Calculated properties

Nb2InS4 in Imm2, orthorhombic by r2SCAN meta-GGA → spin polarization of the current (negative for minority spin) 0.00 %, min. plasma freq. over all directions 0.32 eV, largest principal plasma frequency 2.88 eV, resistivity scaling figure of merit ρ_0 × λ 34.9 10⁻¹⁶ Ω m², product of bulk resistivity and mean free path along the most favourable axis 21.2 10⁻¹⁶ Ω m², root-mean-square band velocity at E_F 3.47 10⁵ m/s
Zr4Pt2N in Fd-3m by r2SCAN meta-GGA → G-modulus 77 GPa, elastic modulus (E) 203 GPa
Hg2Cd2TeSe3 in C2, temperature: 300, mass of: Hg, mass: 65.4 by Boltzmann equation in r²SCAN+rVV10, with Hg's mass set to 65.4 → mean phonon Γ/ω at room temperature (r2SCAN BTE, atomic mass of one species altered) 10.83 %
SrP2 in P2_1/c, monoclinic by r2SCAN meta-GGA → G-modulus 27 GPa, elastic modulus (E) 67 GPa
ULu2O6 in Immm, orthorhombic by r²SCAN's bands fitted to HSE06's (with spin-orbit coupling) → band gap used in the calculation (HSE06 with spin-orbit coupling) 2.70 eV
carlfriesite (CaTe3O8), gap: HSE06, wavelength: 589, thickness: 500 by r2SCAN meta-GGA → computed Kane parameter E_p for the transition across the lowest direct bandgap 0.00 eV
HgRh4Y3 in R-3m, rhombohedral, (11-23) surface plane by DFT (PBEsol) → vacuum work function 3.57 eV
UMgSr2O6 in P2_1/c, monoclinic, (10-2) surface plane by r2SCAN meta-GGA (remark: perhaps lowered by a distortion) → surface energy σ 1.15 J/m²
Zr2InC MAX phase in P63/mmc by phonons alone in r²SCAN, at 300 K → r2SCAN electron mean free path at room temperature 14.3 nm
InAsSe in C2/m, monoclinic by vdW-DF-cx → formation enthalpy -0.26 eV/atom
ilmenite-type magnesium titanate by r²SCAN+U with the gap of HSE06, with independent particles → thin-film extinction coefficient (k) at λ = 365 nm 0.00, refractive index n of the film at 365 nm 2.20
chalcopyrite silver aluminium selenide in I-42d, tetragonal, temperature: 300, grain: 20 by DFT (PBEsol) → lattice thermal conductivity along the most conductive direction at room temperature from the Boltzmann transport equation with PBEsol 0.90 W/(m K), κ_l,avg (300 K, isotopically pure, BTE, PBEsol) 0.86 W/(m K), four-phonon scattering fraction for heat-carrying phonons at room temperature (BTE, PBEsol) 34.6 %, mean free path at which the normalised cumulative κ_ph reaches 0.5 at room temperature in PBEsol BTE calculations 7.8 nm, κ_lat (a axis, 300 K, PBEsol BTE) 0.90 W/(m K), κ_L along b at room temperature (BTE, PBEsol) 0.90 W/(m K)
mu-phase Fe6Ta7, (0001) surface plane by r2SCAN meta-GGA → surface energy σ 2.81 J/m²
Pr4Pb2Cl3 in P-3m1, trigonal by anisotropic Eliashberg theory in r²SCAN → Tc within anisotropic Migdal-Eliashberg theory at the r2SCAN level 0.9 K
SnNi4GeO8 in Immm, orthorhombic by r²SCAN+U → formation enthalpy -1.46 eV/atom
AlGaLi2Te4 in I-4, tetragonal, window: 150 450 by HSE06 hybrid DFT (remark: with a line 94% as strong at 196 cm⁻¹) → HSE06 frequency of the most intense Raman mode in the 150–450 cm⁻¹ range 303 1/cm
InScS3 in Cmc2_1, orthorhombic by AMSET without the carriers' screening of phonons (r²SCAN's bands fitted to HSE06's, with spin-orbit coupling) → n-type carrier mobility at 900 K computed with AMSET 3 cm2/V·s, peak n-type thermoelectric power factor S²σ at 900 K from AMSET 10.1 μW/(cm K²), S (AMSET, n_e = 10¹⁹ cm⁻³, T = 900 K) -541 μV K⁻¹, peak n-type ZT at 900 K with an assumed lattice thermal conductivity 0.71, electron mobility μ_e at 900 K along the second-highest-mobility axis (AMSET) 5 cm2/V·s, Fröhlich scattering rate for electrons in the pristine material at 900 K 432.1 per ps
TiCu2Ag2S4 in I-42m, tetragonal, without spin polarization by r²SCAN+rVV10 → formation enthalpy -0.66 eV/atom
Sc4SeS5 in Cm, monoclinic, temperature: 600, bands: hse06, carriers: electrons, doping: 19 by derived from AMSET without the carriers' screening of phonons (r²SCAN's bands fitted to HSE06's, with spin-orbit coupling), and from the phonons' Boltzmann equation (r²SCAN) → n-type zT_max at 600 K with κ_lat extrapolated from 300 K 0.228
Ag3K2CsAs2 in R-3m, rhombohedral by r²SCAN's bands fitted to HSE06's (with spin-orbit coupling) → band gap used in the calculation (HSE06 with spin-orbit coupling) 1.47 eV
monoclinic rubidium tantalate by G0W0 from r²SCAN, with spin-orbit coupling where it matters, at 300 K → electron DOS effective mass (G0W0) 4.14 m_e
Sc2SiSe in R-3m, rhombohedral by r2SCAN meta-GGA → volume 20.6 Å³ per atom
AuY4Te3 in Pm-3m, cubic by r²SCAN+rVV10 → maximum local magnetic moment 0.13 μ_B, J_s 0.06 T, magnitude of the spin polarization at the Fermi level 40 %
YLi5S4 in Immm, orthorhombic by r²SCAN+rVV10 → ρ 2.29 g/cc, signed distance to the hull of all other phases (positive above) 50 meV/atom, cohesive energy 4.19 eV/atom